DFT results

According to r2SCAN on r2SCAN+rVV10 geometries, a surface Mg atom (bonded to 5 O, and to O of the adsorbate; level with the adsorbate-free surface's top heavy atom) beside intact adsorbed H2O on bare MgO(100) (coverage 0.71 per nm²) has a Mg Bader charge (ground state) of 1.68 e and a Mg Bader charge (core-hole state, incl. hole charge) of 2.29 e.